At the MACE-MPA-0 (machine-learned potential) level, Pb7Se3Te4 (No. 166) (ordered R-3m structure with 29% unlike-atom pairs) shows an energy relative to the R3m ordering of 0.502 meV per atom.